When the gas-phase reaction Mo(O)Me4 → Mo(O)Me3 + Me is calculated with a collision-limit estimate on CCSD(T)//PBE0-D3(BJ) (remark: not checked against measurements), the log10 of an upper bound on the high-pressure rate constant in s⁻¹ (200 °C) is 3.2, the log10 of an upper bound on the high-pressure rate constant in s⁻¹ (300 °C) is 6.0 and the log10 of an upper bound on the high-pressure rate constant in s⁻¹ (400 °C) is 8.0.

When the gas-phase reaction Zr(nBu)(NMe2)3 → Zr(NMe2)3 + nBu is calculated with a collision-limit estimate on PBE0-D3(BJ) (remark: not checked against measurements), the log10 of an upper bound on the high-pressure rate constant in s⁻¹ (200 °C) is -10.5, the log10 of an upper bound on the high-pressure rate constant in s⁻¹ (300 °C) is -5.2 and the log10 of an upper bound on the high-pressure rate constant in s⁻¹ (400 °C) is -1.4.